Computed values

| compound | symmetry | method | remark | alloy formation enthalpy from the Imm2 parent compounds MgCdZnS3 and MgCdZnSe3 [meV/atom] |
|---|---|---|---|---|
| MgCdZnSeS2 | C2, no. 5 | optB88-vdW | doubtful: it includes the strain energy of another functional's geometry | 0.769 |
| MgCdZnSe2S | C2 | optB88-vdW | doubtful: it includes the strain energy of another functional's geometry | 7.773 |